First-principles data

Crystal, Symmetry, Case, Method, Result, experiment
alpha-bismuth ferrite, -, at 10 GPa, HSE, computed smallest valence-to-conduction band gap at the same k-point 3.378 eV; maximum local spin moment 3.869 μB, "BiFeO3 (R3c) at ambient pressure: ordered moment 3.8 μB (for Fe, approximate)"
O5SnW, "Pmn2_1, #31", uniaxial strain ∥ [001]: -3.6%, GGA-PBE, computed smallest valence-to-conduction band gap at the same k-point 0.839 eV, -
cubic hafnia, -, -, PBE0@PBE, computed smallest valence-to-conduction band gap at the same k-point 6.374 eV, HfO2 (phase not stated): smallest direct gap 5.9 eV
AlBiO6Sc2, "R3, #146", -, PBE0, computed smallest valence-to-conduction band gap at the same k-point 4.434 eV, -
Hg3K2Pb2S8, "C2, #5", -, r2SCAN+D3(BJ), computed smallest valence-to-conduction band gap at the same k-point 1.344 eV, -
SiGeO4, I41md, -, GGA-PBE, computed smallest valence-to-conduction band gap at the same k-point 3.087 eV, -
Al2BaO6Zr, "P4/mmm, #123", -, LDA, computed smallest valence-to-conduction band gap at the same k-point 2.037 eV, -
diamond-cubic Ge, Fd-3m, -, r²SCAN, computed smallest valence-to-conduction band gap at the same k-point 0.372 eV, -